formula	symmetry	case	method	specific surface energy [J m-2]
GeSeS	P21/c	(100) surface	r²SCAN+rVV10	0.1